DFT results

r2SCAN+rVV10 predicts that the etch step *NbOF + *F → NbOF2(g) (the Nb is an adatom, and takes F from the terrace) on Nb(110) bearing 7.3 terrace F per nm² (A = 1.23 nm² per surface cell) has a Nb-F separation at the saddle point (bond formed in the reaction) of 2.65 Å, a Nb–F separation at the saddle point (shortest of 3 bonds broken in the reaction) of 2.10 Å, a Nb–F separation at the saddle point (longest of 3 bonds broken in the reaction) of 3.61 Å and a minimum possible magnitude of the TS imaginary frequency of 195 cm⁻¹.